Simulation summary

RPBE//r2SCAN+rVV10 predicts that the removal of one surface atom as Cu(g) on bare Cu(100) following nitrogen adsorption, 1.0 × 10¹⁴ cm⁻² N added (surface area of 1.01 nm² per cell) (remark: not checked against measurements; an upper bound) has a removal energy at the easiest site found, with any ligands taken from the surface of 3.64 eV. scalar-relativistic PBE0 gives an isolated pair of neutral P and Pt atoms (lowest electronic state found, head-on collision, by centre-of-mass energy) (remark: not checked against measurements) an apsis of the collision at 300 eV of 0.820 angstrom, an apsis of the collision at 1000 eV of 0.584 angstrom and an apsis of the collision at 3000 eV of 0.4103 angstrom. transition-state theory on r2SCAN-D4//PBE0-D3(BJ) gives the gas-phase reaction GeCl3(NHiPr) → GeCl3(NH2) + propene (remark: not checked against measurements) a lg(k∞/s⁻¹) at T = 200 °C of -14.9, a lg(k∞/s⁻¹) at T = 300 °C of -9.9 and a lg(k∞/s⁻¹) at T = 400 °C of -6.4. r2SCAN+rVV10//rev-vdW-DF2 gives the reaction Rh(PF3)* → Rh* + PF3* on Rh(111) precovered with 3.0 PF3 per nm² (in-plane cell area 1.01 nm²) (remark: this method puts whole depositions too far uphill; the slab's lower magnetic state isn't used) a reaction energy at infinite separation of the adsorbed species of -0.16 eV. r2SCAN gives ZnO (P63mc) (wurtzite structure, in shear on (11-20) along [0001], other stresses relaxed) a modulus of rigidity at low strain of 39 GPa. HSE06 on r2SCAN geometries gives an O atom (bonded to 1 In and 2 Ga; 3.05 Å from the defect) at interstitial H (charge -1; as H on metal; nearest metals Ga at 1.6 Å, Zn at 1.7 Å, Ga at 3.1 Å, Ga at 3.1 Å and Ga at 3.1 Å) in low-density amorphous InGaZnO4 (5.53 g/cm³) (remark: such values missed their lab check; a learned potential made the glass; usually not the lowest form at this charge) a NQCC C_Q for ¹⁷O of 5.84 MHz. scalar-relativistic r2SCAN predicts that an isolated pair of neutral Co and Hg atoms (lowest electronic state found, relative to the separate atoms) (remark: not checked against measurements; r2SCAN's free Co atom has a configuration that isn't the lowest in CCSD(T)) has a pair potential V(r) at r = 1 Å of 174.4 eV, a pair potential V(r) at r = 1.1 Å of 112.4 eV, a pair potential V(r) at r = 1.2 Å of 73.41 eV, a pair potential V(r) at r = 1.3 Å of 48.10 eV, a pair potential V(r) at r = 1.4 Å of 31.44 eV and a pair potential V(r) at r = 1.5 Å of 20.59 eV. r2SCAN gives gallium-doped wurtzite AlN (50% of cation sites) (σ = 0, single SQS configuration, Al24Ga24N48) an open-circuit LA velocity along c, vL^D of 9.32 km/s. HSE06-D3//r2SCAN+rVV10 predicts that AlMe3 adsorbed on bare α-Al2O3(0001) (coverage 0.73 per nm², reacted: split into AlCH3 (on O) and 2 × CH3 (on Al), 2 Al-C bonds opened) (remark: not checked against measurements; counts from the monomer, though the vapour can be largely dimers; other products may be lower) has a reactive adsorption energy from the gas (negative if exothermic) of -4.59 eV. r2SCAN+rVV10 predicts that Mo(CO)6 adsorbed on dried amorphous SiO2, with strained, exposed Si and 1.4 free OH per nm² (coverage 0.69 per nm², intact) (remark: this method missed its lab check; one small patch, and a learned potential made the glass; the surface is metastable, as it has a lower form) has an electronic adsorption energy ΔE_ads, exothermic negative of -0.67 eV. ωB97M-V/SMD//B3LYP-D4 gives the aqueous cleavage of the Si-N bond of Si(NH2)3-N(SiH3)2 (a cluster model of silicon nitride) by H2PO4⁻ (3 further explicit waters, etchant at 1 mol/L, associative path) (remark: this method missed its lab check) an electronic energy of the entrance-channel complex relative to the separated-reactant asymptote of -47.7 kJ mol⁻¹, an electronic energy of transition state 1 (silicon–oxygen bond formation) referenced to the infinitely separated reactants of -38.2 kJ mol⁻¹, a ΔE_elec of the first intermediate (adduct) vs. separated reactants of -91.9 kJ mol⁻¹, a ΔE_elec of the H-transfer transition state TS2 vs. separated reactants of -39.4 kJ mol⁻¹, a ΔE_elec of INT2 (adduct) vs. separated reactants of -60.0 kJ mol⁻¹ and a third-step (Si–N bond scission) transition-state electronic energy relative to the reactants at infinite separation of -51.2 kJ mol⁻¹. r2SCAN gives an O atom (bonded to 2 Ga and 1 Zn; 2.59 Å from the defect) at interstitial H (charge -1; as H on metal; nearest metals Ga at 1.6 Å, Ga at 2.4 Å, In at 2.4 Å, Zn at 2.5 Å and Zn at 3.2 Å) in amorphous In-Ga-Zn-O (In:Ga:Zn = 1:1:2) (remark: such values missed their lab check; a learned potential made the glass; usually not the lowest form at this charge) a NQCC C_Q for ¹⁷O of 6.91 MHz and a quadrupolar asymmetry parameter ηQ of 0.37. HISS predicts that the N_O defect in a-Ga-Zn-O (Ga/Zn = 5/1) (O site originally coordinated by two Ga (1.84, 1.86 Å) and one Zn (2.03 Å), Fermi level at the CBM, referenced to ½N2 and ½O2) (remark: a learned potential made the glass; not checked against measurements, and a related check on crystals missed; one site in one model) has an E^f (q = +1) of 7.13 eV and an E^f (q = -1) of 2.68 eV. r2SCAN predicts that P substituting for Si at the (011) twin boundary in MnP-type NiSi (most stable site, one solute atom per 0.66 nm²) has a r_min(P–Ni) measured from the solute of 2.18 angstrom, a r_min(P–Si) measured from the solute of 2.64 angstrom, a net Bader charge of the P solute of -0.34 e and an atomic volume of the P solute (Voronoi) of 12.0 Å3. r2SCAN ΔSCF predicts that an O atom (neighbours Ga at 1.88 Å (which has 4 O), In at 2.06 Å (5 O), Ga at 2.17 Å (4 O); 2.84 Å from the defect) at an O vacancy holding one H (charge +1; as H on metal; the missing O was bonded to 1 In and 2 Ga; nearest metals Ga at 1.8 Å, Ga at 2.2 Å, In at 2.5 Å, Ga at 2.8 Å and In at 3.6 Å) in indium gallium oxide (amorphous, 1 In per 1 Ga) (remark: not checked against measurements; a learned potential made the glass; without the cell's charged background, about 0.2 eV higher per unit of positive charge) has a ΔEB(O 1s) with respect to the pristine-film O average of -0.25 eV. r2SCAN-D4/SMD//B3LYP-D4 predicts that the process H2O + GeH(GeH3)(SiH3)2 → GeH4 + GeH(OH)(SiH3)2 in the aqueous phase (non-ionized species at 1 mol·L⁻¹ in pure water, solvent not modeled explicitly) (remark: checked against only a few measurements) has a Gibbs free energy of reaction at 25 °C of 21.9 kJ mol⁻¹. ωB97M-V without VV10//ωB97X-D3(BJ) predicts that gaseous HfCl3(OEt) (name: trichloro(ethoxo)hafnium) has a dipole moment μ of 3.51 D. PBE0-D3(BJ)//ωB97X-D3(BJ) predicts that gaseous GeFBr2 (name: dibromofluorogermyl radical) (remark: not checked against measurements) has a first vertical ionization energy of 9.60 eV, a first adiabatic ionization energy of 8.58 eV, an E(neutral) − E(anion) with both at the neutral equilibrium geometry of 2.91 eV, an adiabatic electron affinity of 3.73 eV and a negative-ion vertical detachment energy of 4.24 eV. scalar-relativistic PBE0 gives an isolated pair of neutral As and Xe atoms (lowest electronic state found, relative to the separate atoms) (remark: not checked against measurements) a pair potential V(r) at r = 1.3 Å of 68.21 eV, a pair potential V(r) at r = 1.4 Å of 47.38 eV, a pair potential V(r) at r = 1.5 Å of 32.87 eV, a pair potential V(r) at r = 1.6 Å of 22.76 eV, a pair potential V(r) at r = 1.8 Å of 10.92 eV and a pair potential V(r) at r = 2 Å of 5.367 eV. RPBE-D3//r2SCAN+rVV10 gives RuO4 adsorbed on amorphous Si2N2O with 1.7 NH2, 3.4 OH and 3.4 NH per nm² (coverage 0.85 per nm², intact) (remark: not checked against measurements; the gap nearly closes, so it's sensitive to the cell and method; one small patch, and a learned potential made the glass; the surface is metastable, as it has a lower form; at best metastable, as a reacted form is lower in r2SCAN+rVV10) an electronic adsorption energy ΔE_ads, exothermic negative of -0.54 eV. rev-vdW-DF2 predicts that an adlayer of CoCp on Al/Co-terminated CoAl(110) (1.6 nm² cell) (remark: not checked against measurements) has a ΔEf per adsorbate at 0.6 nm^-2 vs. Co(s), CH4(g), H2(g), mean of 4.87 eV, a ΔEf per adsorbate at 2.5 nm^-2 vs. Co(s), CH4(g), H2(g), mean of 4.94 eV and a ΔEf per adsorbate at 3.1 nm^-2 vs. Co(s), CH4(g), H2(g), mean of 5.09 eV. CCSD(T)//ωB97X-D3(BJ) predicts that SnCl4 + AlI3 → SnCl3I + AlClI2 (gas-phase ligand exchange) (remark: not checked against measurements) has an enthalpy of reaction at 298 K of -32.7 kJ mol⁻¹. PBEsol (partly with r2SCAN force constants) + T-matrix and Boltzmann transport gives a Mo atom occupying a Si lattice site in 3C-silicon carbide (defect charge +2, concentration 1e20 cm⁻³, carrier-phonon scattering not included) (remark: the same calculation in r2SCAN missed its lab check on dopants that give free carriers; the defect's scattering is probably a little low; from a small supercell, whose images affect the defect strongly) a mean defect-induced phonon scattering rate at 2 THz of 0.83 ns⁻¹, a mean defect-induced phonon scattering rate at 3 THz of 6.3 ns⁻¹, a mean defect-induced phonon scattering rate at 4 THz of 46 ns⁻¹, a mean defect-induced phonon scattering rate at 6 THz of 260 ns⁻¹, a mean defect-induced phonon scattering rate at 8 THz of 110 ns⁻¹ and a mean defect-induced phonon scattering rate at 12 THz of 100 ns⁻¹. PBEsol ΔSCF on r2SCAN+rVV10 geometries predicts that an O atom (in CH3O; bonded to C, and to Ga of the surface) of reacted MeOH (split into CH3O (on Ga) and H (on N)) on bare GaN(10-10) (coverage 1.01 per nm²) (remark: not checked against measurements; other products may be lower) has an O 1s core-level shift relative to O bonded to H and C in gas-phase methanol of -3.65 eV. ωB97M-V//ωB97X-D3(BJ) predicts that gaseous VOBr3 (name: tribromooxovanadium) has a Br 4p contribution to the orbital from which the electron is removed in vertical ionisation of 100 % and an rms radius of the hole orbital for vertical ionization of 2.5 angstrom. LDA predicts that magnesium-doped wurtzite ZnO (66.7% of cation sites) (Mg32Zn16O48 SQS (one configuration), (0001) film strained biaxially by -3%, homogeneous +P to -P or reverse switching through the layered hexagonal structure) (remark: not checked against measurements) has a barrier height for polarization switching of 207.3 meV per formula unit and an energy of the switched state referenced to the as-built state, dopants staying on the same sites of -0.3 meV per formula unit. r2SCAN-D4//ωB97X-D3(BJ) predicts that the gas-phase dissociation W(NtBu)2(NMe2)2 → W(NtBu)2(NMe2) + NMe2 (remark: not checked against measurements) has an energy required to break the bond at T = 0 K of 3.52 eV. LAK + Boltzmann transport with a constant mean free path predicts that ScCu4In (#216) (after r2SCAN structural relaxation) (remark: the same calculation in r2SCAN missed its lab check; the mean Hall coefficient's sign depends on the scattering that is assumed) has a low-field Hall coefficient R0 at T = 295 K of 16.8 ×10⁻¹⁰ m³/C. HSE06-D3(BJ)//r2SCAN+rVV10 gives the reaction PH3(g) → PH2* + H* (dissociative adsorption) at two neighbouring rebonded atoms at a step's foot (bare Si and bare Si) on otherwise hydrogen-terminated Si(001) 2x1 surface with rebonded SB-type steps (A = 4.73 nm² per surface cell) (remark: not checked against measurements) a reactant adsorption energy (negative if bound) of -1.12 eV and a reaction energy from separated reactants to product of -2.68 eV. HSE06 + a hydrogenic model with r2SCAN's band mass gives B on O's site in anatase TiO2 (I41/amd) (remark: an unsure finite-size correction; the host's gap is unsure) a (4+/5+) thermodynamic transition level above the valence band edge of 3.57 eV and a (4+/5+) thermodynamic transition level below the conduction band edge of 0.11 eV. PBE0-D3(BJ)/SMD//B3LYP-D4 gives the process HF + Si(OH)2(OSiH3)2 → SiH3(OH) + SiF(OH)2(OSiH3) in the aqueous phase (non-ionized species at 1 mol·L⁻¹ in pure water, solvent not modeled explicitly) (remark: checked against only a few measurements; the continuum hydrates HF too weakly) a Gibbs free energy of reaction at 25 °C of -24.6 kJ mol⁻¹. r2SCAN+rVV10 gives the etch step (*Ge)2(*GeH)GeF + HF(g) + H2O(g) → (*Ge)2GeF2 + *GeH2 + H2O(g) (HF breaking the Ge-Ge dimer bond, with H2O as the proton's relay) on Ge(100)-(2×1), with one H on each dimer atom (1.28 nm² cell) (remark: its k-points omit Γ, so the gap may be too wide) a slab LUMO energy vs. vacuum after reaction, with any gas-phase product removed of -3.79 eV.